With HSE06 with spin–orbit coupling, we obtain for the Ge/Si₀.₂₈₁₂₅Ge₀.₇₁₈₇₅ heterojunction on Si₀.₁₂₅Ge₀.₈₇₅(001) a conduction band offset ΔEc (positive if lower in Ge) of -0.0888 eV, a valence band offset ΔEv (positive if lower in Si₀.₂₈₁₂₅Ge₀.₇₁₈₇₅) of 0.230 eV, a computed bandgap of Ge of 0.707 eV and a computed bandgap of Si₀.₂₈₁₂₅Ge₀.₇₁₈₇₅ of 0.848 eV.
Calculations on the AlP/In₀.₁₈₇₅Ga₀.₈₁₂₅P heterojunction on In₀.₁₈₇₅Ga₀.₈₁₂₅P(110) with HSE06 with spin–orbit coupling yield a conduction band offset ΔEc (positive if lower in AlP) of 0.576 eV, a valence band offset ΔEv (positive if lower in In₀.₁₈₇₅Ga₀.₈₁₂₅P) of -0.575 eV, a computed bandgap of AlP of 2.20 eV and a computed bandgap of In₀.₁₈₇₅Ga₀.₈₁₂₅P of 2.20 eV.
Calculations on the AlAs₀.₃₁₂₅P₀.₆₈₇₅/GaP heterojunction on GaP(001) with HSE06 with spin–orbit coupling yield a conduction band offset ΔEc (positive if lower in AlAs₀.₃₁₂₅P₀.₆₈₇₅) of 0.595 eV, a valence band offset ΔEv (positive if lower in GaP) of -0.319 eV, a computed bandgap of AlAs₀.₃₁₂₅P₀.₆₈₇₅ of 1.94 eV and a computed bandgap of GaP of 2.22 eV.
Calculations on the Si₀.₃₁₂₅Ge₀.₆₈₇₅/Si₀.₅Ge₀.₅ heterojunction on Si₀.₅Ge₀.₅(001) with HSE06 with spin–orbit coupling yield a conduction band offset ΔEc (positive if lower in Si₀.₃₁₂₅Ge₀.₆₈₇₅) of -0.121 eV, a valence band offset ΔEv (positive if lower in Si₀.₅Ge₀.₅) of 0.197 eV, a computed bandgap of Si₀.₃₁₂₅Ge₀.₆₈₇₅ of 0.892 eV and a computed bandgap of Si₀.₅Ge₀.₅ of 0.968 eV.
Calculations on the Al₀.₁₈₇₅Ga₀.₈₁₂₅Sb/InAs₀.₉₃₇₅Sb₀.₀₆₂₅ heterojunction on GaSb(110) with HSE06 with spin–orbit coupling yield a conduction band offset ΔEc (positive if lower in Al₀.₁₈₇₅Ga₀.₈₁₂₅Sb) of -1.06 eV, a valence band offset ΔEv (positive if lower in InAs₀.₉₃₇₅Sb₀.₀₆₂₅) of 0.467 eV, a computed bandgap of Al₀.₁₈₇₅Ga₀.₈₁₂₅Sb of 0.802 eV and a computed bandgap of InAs₀.₉₃₇₅Sb₀.₀₆₂₅ of 0.209 eV.
With HSE06 with spin–orbit coupling, we obtain for the AlAs₀.₉₃₇₅Sb₀.₀₆₂₅/GaAs heterojunction on GaAs(001) a conduction band offset ΔEc (positive if lower in AlAs₀.₉₃₇₅Sb₀.₀₆₂₅) of -0.0549 eV, a valence band offset ΔEv (positive if lower in GaAs) of -0.419 eV, a computed bandgap of AlAs₀.₉₃₇₅Sb₀.₀₆₂₅ of 1.78 eV and a computed bandgap of GaAs of 1.30 eV.
With HSE06 with spin–orbit coupling, we obtain for In0.1875Al0.125Ga0.6875As/Al0.0625Ga0.9375As0.9375Sb0.0625 on GaAs(001) a conduction band offset ΔEc (positive if lower in In₀.₁₈₇₅Al₀.₁₂₅Ga₀.₆₈₇₅As) of 0.0678 eV, a valence band offset ΔEv (positive if lower in Al₀.₀₆₂₅Ga₀.₉₃₇₅As₀.₉₃₇₅Sb₀.₀₆₂₅) of -0.0713 eV, a computed bandgap of In₀.₁₈₇₅Al₀.₁₂₅Ga₀.₆₈₇₅As of 1.23 eV and a computed bandgap of Al₀.₀₆₂₅Ga₀.₉₃₇₅As₀.₉₃₇₅Sb₀.₀₆₂₅ of 1.23 eV.
Calculations on the Cd₀.₈₁₂₅Mg₀.₁₈₇₅Te/MgTe heterojunction on Cd₀.₈₁₂₅Mg₀.₁₈₇₅Te(001) with HSE06 with spin–orbit coupling yield a conduction band offset ΔEc (positive if lower in Cd₀.₈₁₂₅Mg₀.₁₈₇₅Te) of 0.837 eV, a valence band offset ΔEv (positive if lower in MgTe) of 0.546 eV, a computed bandgap of Cd₀.₈₁₂₅Mg₀.₁₈₇₅Te of 1.57 eV and a computed bandgap of MgTe of 2.95 eV.
With HSE06 with spin–orbit coupling, we obtain for the Hg₀.₁₂₅Zn₀.₅Cd₀.₃₇₅S/Zn₀.₅Cd₀.₅S heterojunction on MgS(001) a conduction band offset ΔEc (positive if lower in Hg₀.₁₂₅Zn₀.₅Cd₀.₃₇₅S) of 0.209 eV, a valence band offset ΔEv (positive if lower in Zn₀.₅Cd₀.₅S) of 0.0833 eV, a computed bandgap of Hg₀.₁₂₅Zn₀.₅Cd₀.₃₇₅S of 2.28 eV and a computed bandgap of Zn₀.₅Cd₀.₅S of 2.57 eV.
Calculations on the In₀.₃₁₂₅Ga₀.₆₈₇₅P/AlAs heterojunction on GaAs(001) with HSE06 with spin–orbit coupling yield a conduction band offset ΔEc (positive if lower in In₀.₃₁₂₅Ga₀.₆₈₇₅P) of -0.134 eV, a valence band offset ΔEv (positive if lower in AlAs) of 0.145 eV, a computed bandgap of In₀.₃₁₂₅Ga₀.₆₈₇₅P of 1.96 eV and a computed bandgap of AlAs of 1.97 eV.
Calculations on the Si₀.₀₃₁₂₅Ge₀.₉₆₈₇₅/Si₀.₃₁₂₅Ge₀.₅₉₃₇₅Sn₀.₀₉₃₇₅ heterojunction on Si₀.₀₃₁₂₅Ge₀.₉₆₈₇₅(001) with HSE06 with spin–orbit coupling yield a conduction band offset ΔEc (positive if lower in Si₀.₀₃₁₂₅Ge₀.₉₆₈₇₅) of 0.0183 eV, a valence band offset ΔEv (positive if lower in Si₀.₃₁₂₅Ge₀.₅₉₃₇₅Sn₀.₀₉₃₇₅) of 0.0769 eV, a computed bandgap of Si₀.₀₃₁₂₅Ge₀.₉₆₈₇₅ of 0.746 eV and a computed bandgap of Si₀.₃₁₂₅Ge₀.₅₉₃₇₅Sn₀.₀₉₃₇₅ of 0.841 eV.
With HSE06 with spin–orbit coupling, we obtain for In0.5Ga0.5Sb/In0.125Al0.625Ga0.25Sb on In0.25Al0.75Sb(001) a conduction band offset ΔEc (positive if lower in In₀.₅Ga₀.₅Sb) of 0.636 eV, a valence band offset ΔEv (positive if lower in In₀.₁₂₅Al₀.₆₂₅Ga₀.₂₅Sb) of 0.293 eV, a computed bandgap of In₀.₅Ga₀.₅Sb of 0.271 eV and a computed bandgap of In₀.₁₂₅Al₀.₆₂₅Ga₀.₂₅Sb of 1.20 eV.
With a dielectric-dependent hybrid with spin–orbit coupling, we obtain for the β-Al₀.₅Ga₁.₅O₃/β-Al₀.₂₅In₀.₂₅Ga₁.₅O₃ heterojunction on β-Ga₂O₃(010) a conduction band offset ΔEc (positive if lower in β-Al₀.₅Ga₁.₅O₃) of -0.469 eV, a computed bandgap of β-Al₀.₅Ga₁.₅O₃ of 5.44 eV and a computed bandgap of β-Al₀.₂₅In₀.₂₅Ga₁.₅O₃ of 5.02 eV.
Calculations on the GaAs₀.₆₂₅P₀.₃₇₅/Al₀.₆₂₅Ga₀.₃₇₅As heterojunction on GaAs(001) with HSE06 with spin–orbit coupling yield a conduction band offset ΔEc (positive if lower in GaAs₀.₆₂₅P₀.₃₇₅) of 0.0946 eV, a valence band offset ΔEv (positive if lower in Al₀.₆₂₅Ga₀.₃₇₅As) of 0.255 eV, a computed bandgap of GaAs₀.₆₂₅P₀.₃₇₅ of 1.61 eV and a computed bandgap of Al₀.₆₂₅Ga₀.₃₇₅As of 1.95 eV.
Calculations on the In₀.₃₇₅Al₀.₀₆₂₅Ga₀.₅₆₂₅As/In₀.₂₅Ga₀.₇₅As₀.₅Sb₀.₅ heterojunction on InP(001) with HSE06 with spin–orbit coupling yield a conduction band offset ΔEc (positive if lower in In₀.₃₇₅Al₀.₀₆₂₅Ga₀.₅₆₂₅As) of 0.255 eV, a valence band offset ΔEv (positive if lower in In₀.₂₅Ga₀.₇₅As₀.₅Sb₀.₅) of -0.446 eV, a computed bandgap of In₀.₃₇₅Al₀.₀₆₂₅Ga₀.₅₆₂₅As of 0.719 eV and a computed bandgap of In₀.₂₅Ga₀.₇₅As₀.₅Sb₀.₅ of 0.527 eV.
Calculations on CdSe/Zn0.75Mg0.25Se0.1875Te0.8125 on GaSb(001) with HSE06 with spin–orbit coupling yield a conduction band offset ΔEc (positive if lower in CdSe) of 1.17 eV, a valence band offset ΔEv (positive if lower in Zn₀.₇₅Mg₀.₂₅Se₀.₁₈₇₅Te₀.₈₁₂₅) of -0.567 eV, a computed bandgap of CdSe of 1.39 eV and a computed bandgap of Zn₀.₇₅Mg₀.₂₅Se₀.₁₈₇₅Te₀.₈₁₂₅ of 1.99 eV.
Calculations on the Al₀.₈₁₂₅Ga₀.₁₈₇₅As/AlAs₀.₈₇₅P₀.₁₂₅ heterojunction on GaAs(001) with HSE06 with spin–orbit coupling yield a conduction band offset ΔEc (positive if lower in Al₀.₈₁₂₅Ga₀.₁₈₇₅As) of -0.157 eV, a valence band offset ΔEv (positive if lower in AlAs₀.₈₇₅P₀.₁₂₅) of 0.164 eV, a computed bandgap of Al₀.₈₁₂₅Ga₀.₁₈₇₅As of 1.97 eV and a computed bandgap of AlAs₀.₈₇₅P₀.₁₂₅ of 1.97 eV.
Calculations on the Zn₀.₃₁₂₅Cd₀.₆₈₇₅Se/Hg₀.₂₅Zn₀.₂₅Cd₀.₄₃₇₅Mg₀.₀₆₂₅S₀.₆₈₇₅Se₀.₃₁₂₅ heterojunction on InP(001) with HSE06 with spin–orbit coupling yield a conduction band offset ΔEc (positive if lower in Zn₀.₃₁₂₅Cd₀.₆₈₇₅Se) of -0.183 eV, a valence band offset ΔEv (positive if lower in Hg₀.₂₅Zn₀.₂₅Cd₀.₄₃₇₅Mg₀.₀₆₂₅S₀.₆₈₇₅Se₀.₃₁₂₅) of 0.219 eV, a computed bandgap of Zn₀.₃₁₂₅Cd₀.₆₈₇₅Se of 1.56 eV and a computed bandgap of Hg₀.₂₅Zn₀.₂₅Cd₀.₄₃₇₅Mg₀.₀₆₂₅S₀.₆₈₇₅Se₀.₃₁₂₅ of 1.59 eV.
With HSE06 with spin–orbit coupling, we obtain for the In₀.₆₂₅Al₀.₁₂₅Ga₀.₂₅As₀.₆₈₇₅Sb₀.₃₁₂₅/In₀.₄₃₇₅Al₀.₅₆₂₅As heterojunction on InP(001) a conduction band offset ΔEc (positive if lower in In₀.₆₂₅Al₀.₁₂₅Ga₀.₂₅As₀.₆₈₇₅Sb₀.₃₁₂₅) of 0.381 eV, a valence band offset ΔEv (positive if lower in In₀.₄₃₇₅Al₀.₅₆₂₅As) of 0.684 eV, a computed bandgap of In₀.₆₂₅Al₀.₁₂₅Ga₀.₂₅As₀.₆₈₇₅Sb₀.₃₁₂₅ of 0.463 eV and a computed bandgap of In₀.₄₃₇₅Al₀.₅₆₂₅As of 1.53 eV.
With HSE06 with spin–orbit coupling, we obtain for the In₀.₆₈₇₅Al₀.₃₁₂₅As/In₀.₅Al₀.₁₈₇₅Ga₀.₃₁₂₅As heterojunction on In₀.₆₈₇₅Al₀.₃₁₂₅As(001) a conduction band offset ΔEc (positive if lower in In₀.₆₈₇₅Al₀.₃₁₂₅As) of -0.0849 eV, a valence band offset ΔEv (positive if lower in In₀.₅Al₀.₁₈₇₅Ga₀.₃₁₂₅As) of -0.0976 eV, a computed bandgap of In₀.₆₈₇₅Al₀.₃₁₂₅As of 0.980 eV and a computed bandgap of In₀.₅Al₀.₁₈₇₅Ga₀.₃₁₂₅As of 0.798 eV.
Calculations on the Si₀.₆₂₅Ge₀.₃₇₅/Si₀.₅Ge₀.₅ heterojunction on Si₀.₅Ge₀.₅(001) with HSE06 with spin–orbit coupling yield a conduction band offset ΔEc (positive if lower in Si₀.₆₂₅Ge₀.₃₇₅) of 0.126 eV, a valence band offset ΔEv (positive if lower in Si₀.₅Ge₀.₅) of -0.0778 eV, a computed bandgap of Si₀.₆₂₅Ge₀.₃₇₅ of 0.920 eV and a computed bandgap of Si₀.₅Ge₀.₅ of 0.968 eV.
Calculations on the In₀.₂₅Ga₀.₇₅As₀.₁₈₇₅Sb₀.₈₁₂₅/Al₀.₅₆₂₅Ga₀.₄₃₇₅Sb heterojunction on GaSb(001) with HSE06 with spin–orbit coupling yield a conduction band offset ΔEc (positive if lower in In₀.₂₅Ga₀.₇₅As₀.₁₈₇₅Sb₀.₈₁₂₅) of 0.698 eV, a valence band offset ΔEv (positive if lower in Al₀.₅₆₂₅Ga₀.₄₃₇₅Sb) of 0.199 eV, a computed bandgap of In₀.₂₅Ga₀.₇₅As₀.₁₈₇₅Sb₀.₈₁₂₅ of 0.335 eV and a computed bandgap of Al₀.₅₆₂₅Ga₀.₄₃₇₅Sb of 1.23 eV.
Calculations on Ge/Si0.9375Ge0.0625 on Ge(001) with HSE06 with spin–orbit coupling yield a conduction band offset ΔEc (positive if lower in Ge) of -0.726 eV, a valence band offset ΔEv (positive if lower in Si₀.₉₃₇₅Ge₀.₀₆₂₅) of 0.479 eV, a computed bandgap of Ge of 0.716 eV and a computed bandgap of Si₀.₉₃₇₅Ge₀.₀₆₂₅ of 0.468 eV.
Calculations on GaSb/In0.1875Al0.0625Ga0.75Sb on GaSb(001) with HSE06 with spin–orbit coupling yield a conduction band offset ΔEc (positive if lower in GaSb) of -0.0341 eV, a valence band offset ΔEv (positive if lower in In₀.₁₈₇₅Al₀.₀₆₂₅Ga₀.₇₅Sb) of -0.0408 eV, a computed bandgap of GaSb of 0.589 eV and a computed bandgap of In₀.₁₈₇₅Al₀.₀₆₂₅Ga₀.₇₅Sb of 0.514 eV.
Calculations on the MgS/Zn₀.₆₂₅Cd₀.₃₇₅S₀.₆₂₅Se₀.₃₇₅ heterojunction on Zn₀.₈₇₅Mg₀.₁₂₅Se(110) with HSE06 with spin–orbit coupling yield a conduction band offset ΔEc (positive if lower in MgS) of -0.970 eV, a valence band offset ΔEv (positive if lower in Zn₀.₆₂₅Cd₀.₃₇₅S₀.₆₂₅Se₀.₃₇₅) of -1.22 eV, a computed bandgap of MgS of 4.47 eV and a computed bandgap of Zn₀.₆₂₅Cd₀.₃₇₅S₀.₆₂₅Se₀.₃₇₅ of 2.28 eV.
With HSE06 with spin–orbit coupling, we obtain for the GaP/GaAs heterojunction on GaAs₀.₇₅P₀.₂₅(110) a conduction band offset ΔEc (positive if lower in GaP) of -0.112 eV, a valence band offset ΔEv (positive if lower in GaAs) of -0.455 eV, a computed bandgap of GaP of 1.94 eV and a computed bandgap of GaAs of 1.38 eV.
Calculations on ZnTe/MgS0.4375Te0.5625 on GaSb(110) with HSE06 with spin–orbit coupling yield a conduction band offset ΔEc (positive if lower in ZnTe) of -0.0588 eV, a valence band offset ΔEv (positive if lower in MgS₀.₄₃₇₅Te₀.₅₆₂₅) of 0.923 eV, a computed bandgap of ZnTe of 1.95 eV and a computed bandgap of MgS₀.₄₃₇₅Te₀.₅₆₂₅ of 2.82 eV.
Calculations on the Si₀.₃₄₃₇₅Ge₀.₆₅₆₂₅/Si₀.₉₃₇₅Sn₀.₀₆₂₅ heterojunction on Si₀.₄₃₇₅Ge₀.₅₆₂₅(001) with HSE06 with spin–orbit coupling yield a conduction band offset ΔEc (positive if lower in Si₀.₃₄₃₇₅Ge₀.₆₅₆₂₅) of -0.451 eV, a valence band offset ΔEv (positive if lower in Si₀.₉₃₇₅Sn₀.₀₆₂₅) of 0.330 eV, a computed bandgap of Si₀.₃₄₃₇₅Ge₀.₆₅₆₂₅ of 0.941 eV and a computed bandgap of Si₀.₉₃₇₅Sn₀.₀₆₂₅ of 0.821 eV.
With HSE06 with spin–orbit coupling, we obtain for In0.5Ga0.5P/In0.25Al0.75As0.25P0.75 on GaAs(001) a conduction band offset ΔEc (positive if lower in In₀.₅Ga₀.₅P) of -0.162 eV, a valence band offset ΔEv (positive if lower in In₀.₂₅Al₀.₇₅As₀.₂₅P₀.₇₅) of 0.220 eV, a computed bandgap of In₀.₅Ga₀.₅P of 1.94 eV and a computed bandgap of In₀.₂₅Al₀.₇₅As₀.₂₅P₀.₇₅ of 2.00 eV.
When the interface of GaAs with AlAs is measured, the conduction band offset is 0.29 eV (AlAs's edge is the higher, 300 K) and the valence band offset is 0.5 eV (in size). With HSE06 with spin–orbit coupling, we obtain for the GaAs/AlAs heterojunction on AlAs₀.₉₃₇₅P₀.₀₆₂₅(001) a conduction band offset ΔEc (positive if lower in GaAs) of 0.0854 eV, a valence band offset ΔEv (positive if lower in AlAs) of 0.589 eV, a computed bandgap of GaAs of 1.30 eV and a computed bandgap of AlAs of 1.97 eV.
Calculations on In0.1875Al0.4375Ga0.375As/GaAs0.8125P0.1875 on GaAs(001) with HSE06 with spin–orbit coupling yield a conduction band offset ΔEc (positive if lower in In₀.₁₈₇₅Al₀.₄₃₇₅Ga₀.₃₇₅As) of -0.119 eV, a valence band offset ΔEv (positive if lower in GaAs₀.₈₁₂₅P₀.₁₈₇₅) of -0.112 eV, a computed bandgap of In₀.₁₈₇₅Al₀.₄₃₇₅Ga₀.₃₇₅As of 1.69 eV and a computed bandgap of GaAs₀.₈₁₂₅P₀.₁₈₇₅ of 1.46 eV.
Calculations on the GaSb/In₀.₃₁₂₅Al₀.₆₈₇₅As₀.₅₆₂₅Sb₀.₄₃₇₅ heterojunction on GaSb(001) with HSE06 with spin–orbit coupling yield a conduction band offset ΔEc (positive if lower in GaSb) of 0.0700 eV, a valence band offset ΔEv (positive if lower in In₀.₃₁₂₅Al₀.₆₈₇₅As₀.₅₆₂₅Sb₀.₄₃₇₅) of 0.526 eV, a computed bandgap of GaSb of 0.589 eV and a computed bandgap of In₀.₃₁₂₅Al₀.₆₈₇₅As₀.₅₆₂₅Sb₀.₄₃₇₅ of 1.19 eV.